Co4PdNi(010) surface (Amm2, orthorhombic), slab thickness = 7.6 Å / r²SCAN / total magnetic moment per atom 1.45 Bohr magnetons per atom